{"compound": "Ta7W", "space_group": "R-3m", "method": "optB88-vdW", "electronic DOS in a window of about ±0.2 eV centered on the Fermi energy [states/eV per atom]": 1.171}
{"compound": "Ta3Mo5", "space_group": "P4/mmm", "method": "WC", "calculated band-gap energy [eV]": 0.0}
{"compound": "Cd5ZnSTe5", "space_group": "Pmm2", "method": "DFT (r2SCAN)", "cell volume per atom [Å³/atom]": 32}
{"compound": "LaIrSbO6", "space_group": "P312", "system": "-1.5% biaxial strain in the (0001) plane", "method": "DFT (PBEsol)", "electronic DOS in a window of about ±0.2 eV centered on the Fermi energy [states/eV per atom]": 0.558, "DOS spin polarization near E_F [%]": -78.65, "largest single-site spin moment (m_max) [Bohr magnetons]": 0.619, "strain energy E_s [meV per atom]": 5.023, "average of the two in-plane principal stresses (tension taken as positive) [GPa]": -3.677}
{"compound": "Ba2InTe4", "space_group": "P21/m", "method": "PET-OMAD-S (machine-learned potential)", "cell volume per atom [Å³/atom]": 37}
{"compound": "WMo2TaSe8", "space_group": "P3m1", "method": "HSE06+D3(BJ)", "calculated band-gap energy [eV]": 0.0}
{"compound": "Li2MnCl4", "space_group": "I-42m", "system": "+1.6% (001) biaxial strain", "method": "DFT (LDA)", "magnetization M [μB/atom]": 0.7}
{"compound": "Ru3Ir4Co", "space_group": "Amm2", "system": "uniaxial strain ∥ [100]: -1.5%", "method": "DFT (r2SCAN)", "calculated band-gap energy [eV]": 0.0}